Q: What does B3LYP-D4/C-PCM with no outer waters give for aqueous [Co(NO3)2(H2O)3] (distorted pentagonal bipyramidal, quartet, ligand bound by 4 O; ligand, in any protonation state: nitrate)?
A: The highest vibrational wavenumber in the harmonic approximation is 3827 1/cm.

Task: estimate the B3LYP-D4/C-PCM with no outer waters result for the C4H5NO4 dianion in water (singlet; ligand, in any protonation state: L-aspartate).
Answer: highest vibrational wavenumber in the harmonic approximation 3562 1/cm

Task: estimate the B3LYP-D4/C-PCM with no outer waters result for [Mo(NH3)(H2O)5]³⁺ in aqueous solution (oct., spin mult. 4).
Answer: highest vibrational wavenumber in the harmonic approximation 3792 1/cm

Q: What does B3LYP-D4/C-PCM with no outer waters give for the water-solvated [Si(C6H5O)(OH)3] complex (tetrahedral, singlet, ligand bound by 1 phenolic O; ligand, in any protonation state: phenolate)?
A: The highest vibrational wavenumber in the harmonic approximation is 3814 1/cm.